Simulation summary

| compound | case | functional | result |
|---|---|---|---|
| gaseous B(OH)2 | name: dihydroxoboron | ωB97M-V//ωB97X-D3(BJ) | B 2s share of the extra electron's orbital in the relaxed anion 38 %; B 2p share of the extra electron's orbital in the relaxed anion 29 %; O 2p share of the extra electron's orbital in the relaxed anion 13 %; share of the extra electron's orbital in the relaxed anion that lies outside the free atoms' occupied shells 17 %; root-mean-square radius of the extra electron's orbital in the relaxed anion 1.9 Å |
| gaseous BCl2 | name: boron dichloride | ωB97M-V//ωB97X-D3(BJ) | B 2s share of the extra electron's orbital in the relaxed anion 43 %; B 2p share of the extra electron's orbital in the relaxed anion 28 %; Cl 3p share of the extra electron's orbital in the relaxed anion 20 %; share of the extra electron's orbital in the relaxed anion that lies outside the free atoms' occupied shells 8 %; root-mean-square radius of the extra electron's orbital in the relaxed anion 1.8 Å |